DFT results

When AuInS2 (I-42m) is calculated with r2SCAN+rVV10, the energy of formation is -0.45 eV/atom.

When YNiZn4 (Cmmm) is calculated with DFT (r2SCAN), the shear modulus is 53 GPa and the Young's modulus is 136 GPa.